Calculated properties

[r²SCAN+D3(BJ)] ZrS3 (P21/m), +3% uniaxial strain along [010]: maximum first-shell bond length around zirconium = 2.716 Å, strain averaged over the two transverse directions = -0.777 %